According to r2SCAN, the (010) Y3Pd2Si3 surface in Cmcm (2 Y termination above 2 Si) has a perpendicular relaxation of the outermost yttrium atoms away from the slab's central plane of -0.15 Å.

According to r2SCAN+U+rVV10, the (010) monoclinic MnSO3·3H2O surface (O (out of O2H) termination above H, H, OH (out of O2H) and S) has a perpendicular relaxation of the outermost oxygen atoms away from the slab's central plane of -0.07 Å.

At the r2SCAN level, the (11-2) surface of La2Si3O9 in C2/m (ending in O over O and 2 O) shows a perpendicular relaxation of the outermost oxygen atoms away from the slab's central plane of 0.27 Å.

According to r2SCAN+rVV10, the (20-1) Bi3S4 surface in C2/m (BiS termination above S) has a perpendicular relaxation of the outermost bismuth atoms away from the slab's central plane of -0.11 Å and a perpendicular relaxation of the outermost sulfur atoms away from the slab's central plane of 0.07 Å.

According to r2SCAN, the (110) surface of Ta2O5 in Pmmn (ending in O over TaO) has a perpendicular relaxation of the outermost oxygen atoms away from the slab's central plane of -0.12 Å.

According to r2SCAN, the (110) face of InS (indium(II) sulfide) in I4/mmm (InS termination above InS) has a perpendicular relaxation of the outermost indium atoms away from the slab's central plane of -0.17 Å and a perpendicular relaxation of the outermost sulfur atoms away from the slab's central plane of 0.01 Å.

At the r2SCAN level, the (10-2) face of Sn(SeO3)2 (stannic selenite) in P2_1/c (O termination above O and O) shows a perpendicular relaxation of the outermost oxygen atoms away from the slab's central plane of 0.46 Å.

According to r2SCAN, the (010) Sr2Pd2Al surface in Fdd2 (a half-occupied layer of Al termination above Sr) has a perpendicular relaxation of the outermost aluminum atoms away from the slab's central plane of -0.38 Å.

According to r2SCAN, the (111) full-Heusler Co2CrAl surface (a half-occupied layer of Al termination above Co) has a perpendicular relaxation of the outermost aluminum atoms away from the slab's central plane of -0.11 Å.

At the r2SCAN level, the (100) ScCu4Sn surface in F-43m (a half-occupied layer of Sc termination above 2 Cu) shows a perpendicular relaxation of the outermost scandium atoms away from the slab's central plane of -0.33 Å.

According to r2SCAN, the (10-1) LaCuW2O8 surface in P-1 (O termination above O) has a perpendicular relaxation of the outermost oxygen atoms away from the slab's central plane of 0.08 Å.

At the r2SCAN+rVV10 level, the (100) As2Se2S surface in C2/m (Se termination above As) shows a perpendicular relaxation of the outermost selenium atoms away from the slab's central plane of 0.05 Å.

At the r2SCAN+U level, the (111) surface of ScCrF6 in Fm-3m (ending in half a plane of Cr over 3 F) shows a perpendicular relaxation of the outermost chromium atoms away from the slab's central plane of -2.31 Å.

At the r2SCAN+rVV10 level, the (001) C30H28Co2N6O10 surface in P-1 (N termination above 2 H) shows a perpendicular relaxation of the outermost nitrogen atoms away from the slab's central plane of 0.20 Å.

At the r2SCAN+rVV10 level, the (10-14) GeSbTe3 surface in R-3 (Te termination above Ge) shows a perpendicular relaxation of the outermost tellurium atoms away from the slab's central plane of -0.26 Å.

At the r2SCAN level, the (010) BaVO2(SeO3)F surface in Pbca (F termination above Ba) shows a perpendicular relaxation of the outermost fluorine atoms away from the slab's central plane of -0.01 Å.

According to r2SCAN+rVV10, the (100) surface of In4Te3 in Pnnm (ending in In over InTe3) has a perpendicular relaxation of the outermost indium atoms away from the slab's central plane of -0.68 Å.

At the r2SCAN level, the (100) surface of BaIr2Si2 in P21/c (ending in Si over Ir) shows a perpendicular relaxation of the outermost silicon atoms away from the slab's central plane of 0.05 Å.

According to r2SCAN, the (100) Mn3Sn2 surface in Pnma (2 Mn termination above MnSn) has a perpendicular relaxation of the outermost manganese atoms away from the slab's central plane of -0.20 Å.

At the r2SCAN level, the (001) Gd2Ti4O11 surface in C2/c (2 O termination above GdTiO) shows a perpendicular relaxation of the outermost oxygen atoms away from the slab's central plane of 0.03 Å.

At the r2SCAN level, the (010) perovskite SrOsO3 surface in Pnma (a half-occupied layer of Os termination above O) shows a perpendicular relaxation of the outermost osmium atoms away from the slab's central plane of -0.18 Å.

According to r2SCAN, the (10-10) Ba3ZnTiWO9 surface in P6_3mc (a half-occupied layer of Ba2Zn2 termination above O) has a perpendicular relaxation of the outermost barium atoms away from the slab's central plane of -0.16 Å and a perpendicular relaxation of the outermost zinc atoms away from the slab's central plane of -0.61 Å.

According to r2SCAN+rVV10, the (10-11) AlGeTe3 surface in P-31m (Te termination above Ge) has a perpendicular relaxation of the outermost tellurium atoms away from the slab's central plane of 0.08 Å.

At the r2SCAN level, the (010) CrRu6Al5 surface in Cmmm (Ru2Al2 termination above CrRu2Al) shows a perpendicular relaxation of the outermost ruthenium atoms away from the slab's central plane of -0.05 Å and a perpendicular relaxation of the outermost aluminum atoms away from the slab's central plane of -0.02 Å.

At the r2SCAN level, the (100) LiAlSiO4·H2O surface in Pna2_1 (O termination above H2O) shows a perpendicular relaxation of the outermost oxygen atoms away from the slab's central plane of -0.01 Å.

At the r2SCAN level, the (10-2) SrBON surface in P2_1/c (O termination above B) shows a perpendicular relaxation of the outermost oxygen atoms away from the slab's central plane of -0.34 Å.

According to r2SCAN, the (11-20) Sc4Pt3Zn surface in R-3m (Sc4Pt3Zn termination above Sc4Pt3Zn) has a perpendicular relaxation of the outermost scandium atoms away from the slab's central plane of 0.04 Å, a perpendicular relaxation of the outermost platinum atoms away from the slab's central plane of -0.26 Å and a perpendicular relaxation of the outermost zinc atoms away from the slab's central plane of 0.01 Å.

According to r2SCAN, the (010) La2HfVN5 surface in Cmc2_1 (N termination above N) has a perpendicular relaxation of the outermost nitrogen atoms away from the slab's central plane of -0.29 Å.

At the r2SCAN level, the (310) surface of NiCoCr4S8 in F-43m (ending in half a plane of S over Cr (out of NiCoCr2), half a plane of S, half a plane of Cr2S4, half a plane of S, NiCoCr (out of NiCoCr2), half a plane of S and Cr2S4) shows a perpendicular relaxation of the outermost sulfur atoms away from the slab's central plane of -0.05 Å.

According to r2SCAN, the (100) PdSbSe surface in P2_13 (SbSe termination above 2 Pd) has a perpendicular relaxation of the outermost selenium atoms away from the slab's central plane of -0.03 Å and a perpendicular relaxation of the outermost antimony atoms away from the slab's central plane of -0.01 Å.

At the r2SCAN level, the (10-11) Ba2MgB6O12 surface in R-3 (O termination above O and 2 B) shows a perpendicular relaxation of the outermost oxygen atoms away from the slab's central plane of -0.85 Å.

At the r2SCAN level, the (110) Li2AuGe surface in F-43m (Li2AuGe termination above Li2AuGe) shows a perpendicular relaxation of the outermost lithium atoms away from the slab's central plane of 0.04 Å, a perpendicular relaxation of the outermost gold atoms away from the slab's central plane of -0.28 Å and a perpendicular relaxation of the outermost germanium atoms away from the slab's central plane of 0.09 Å.